monoclinic Li₃ScPu₂Te₆ (space group C2/m, no. 12) was studied in r2SCAN+rVV10, where its band centre from the valence band top (filled shells, Te 5s) equals -10.66 eV, its electrons per atom (filled shells, Te 5p) equals 4.7 and its band centre from the valence band top (filled shells, Te 5p) equals -2.27 eV.
Within r2SCAN meta-GGA, Cu2U3S7 (space group P63) is found to have a band centre from the valence band top (filled shells, S 3p) of -3.34 eV.
tetragonal K₄SnS₄ (space group P4₂/nmc, no. 137) was studied in r2SCAN+rVV10, where its band centre from the valence band top (filled shells, S 3p) equals -0.92 eV.
Within r2SCAN+rVV10, monoclinic As₃SI₇ (space group Cm, no. 8) is found to have a band centre from the valence band top (filled shells, I 5p) of -1.69 eV.
Within r2SCAN+rVV10, rhombohedral RbNa₂LaCl₆ (space group R3, no. 146) is found to have a band centre from the valence band top (filled shells, Cl 3p) of -0.84 eV.
CsHoCdTe3 (space group Cmcm) was studied in r2SCAN+rVV10, where its band centre from the valence band top (filled shells, Te 5s) equals -10.52 eV, its electrons per atom (filled shells, Te 5p) equals 4.9 and its band centre from the valence band top (filled shells, Te 5p) equals -1.85 eV.
Within r2SCAN+rVV10, monoclinic CrPTeS₃ (space group C2/m, no. 12) is found to have a band centre from the valence band top (filled shells, Te 5p) of -2.35 eV, an electrons per atom (filled shells, S 3p) of 4.5 and a band centre from the valence band top (filled shells, S 3p) of -3.09 eV.
orthorhombic AgAu₂PS₄ (space group I222, no. 23) was studied in r2SCAN+rVV10, where its band centre from the valence band top (filled shells, S 3p) equals -3.86 eV.
Within r2SCAN+rVV10, rhombohedral CsBiSe₂ (space group R3̄m, no. 166) is found to have a band centre from the valence band top (filled shells, Se 4p) of -1.44 eV.
CsErTa6Br18 (space group P-31c) was studied in r2SCAN+rVV10, where its band centre from the valence band top (filled shells, Br 4p) equals -3.98 eV.
Within r2SCAN+rVV10, cubic Fr₂AgCmCl₆ (space group Fm3̄m, no. 225) is found to have a band centre from the valence band top (filled shells, Cl 3p) of -2.51 eV.
orthorhombic Ba₂In₅P₅ (space group Pnma, no. 62) was studied in r2SCAN+rVV10, where its band centre from the valence band top (filled shells, P 3p) equals -2.91 eV.
Tl10Hg3Cl16 (space group I4/m) was studied in r2SCAN+rVV10, where its band centre from the valence band top (filled shells, Cl 3p) equals -1.82 eV.
Within r2SCAN+U+rVV10, monoclinic KTl₂CrCl₆ (space group P2₁/c, no. 14) is found to have a band centre from the valence band top (filled shells, Cr 3d) of -2.33 eV, an electrons per atom (filled shells, Cl 3p) of 5.5 and a band centre from the valence band top (filled shells, Cl 3p) of -1.97 eV.
orthorhombic CuScSnTe₂Se (space group Cmcm, no. 63) was studied in r2SCAN meta-GGA, where its band centre from the valence band top (filled shells, Se 4p) equals -3.45 eV.
Within r2SCAN+rVV10, Tl2Sc2PaSe6 (space group C2/m) is found to have a band centre from the valence band top (filled shells, Pa 5f) of -1.07 eV, an electrons per atom (filled shells, Se 4p) of 4.6 and a band centre from the valence band top (filled shells, Se 4p) of -3.30 eV.